First-principles data

Ca2CuRuO6 (C2) by r2SCAN+U => formation enthalpy -1.95 eV/atom
In1 Te8 Zr4 (R-3m, #166) by r2SCAN+rVV10 => unscreened intraband plasma energy 2.01 eV, lowest bare plasma energy over all polarisations 0.84 eV, lowest-energy plasmon 16.20 eV, solar energy absorption of an opaque layer 61 %, daylight transmittance of a 10 nm film 52 %, hyperbolic bandwidth 0.00 eV
Ba1 Ga3 Pt2 (Cmcm, #63) by r2SCAN => hyperbolic bandwidth 0.00 eV, absorptive part ε2 of the interband dielectric function averaged from 800 to 2500 nm 37
Bi1 Ga1 Ir2 S6 (P21/m, #11) by HSE06 => computed smallest direct band-gap energy Eg,dir 1.98 eV, computed energy gap including spin-orbit interaction 1.52 eV, computed minimum direct band gap with spin-orbit coupling 1.64 eV
Bi1 Ca2 O4 (Pbam, #55) by r2SCAN => bulk resistivity times mean free path along the axis where the product is largest 68.0 ×10⁻¹⁶ Ω m²
Ba1 Cu3 Zn2 (Cmcm, #63) by r2SCAN => magnitude of the Zn quadrupole coupling constant 6.57 MHz, position of the highest-frequency peak in the zinc NQR spectrum 1.82 MHz
Cr4 Cu1 Fe1 Se8 (F-43m, #216) by r2SCAN shifted to the HSE06 gap => α_dir(589 nm) 30 per μm, ideal solar cell efficiency for a 0.5 μm thick absorber with direct absorption only 10.9 %
O6 P1 Sr3 (Cmc21, #36) by r2SCAN => G 27.5 GPa, E 71.7 GPa, ν 0.30, mass per unit volume 4.03 g/cc, K 59.0 GPa, universal anisotropy factor AU 0.85
Hf2 Mg1 Rh4 Sn1 (R-3m, #166) by r2SCAN => interband ε2 at 0.5 eV 31, interband ε2 at 0.75 eV 18, interband ε2 at 1 eV 20, interband ε2 at 1.25 eV 27, interband ε2 at 1.5 eV 22, interband ε2 at 2 eV 14
Ti3Fe2Zn (P4/mmm) by r2SCAN => d(log moment)/d(log volume) 3.23, K 120 GPa
Zn3TeO6 (R-3) by r2SCAN => electron effective mass in the ab plane 0.28 m₀, me* along c 0.29 m₀
FrRb3I4 (Cmmm) by r2SCAN+rVV10 => main component Vzz of the EFG tensor at Fr 3.07 ×10²¹ V/m², quadrupole asymmetry parameter for francium 0.83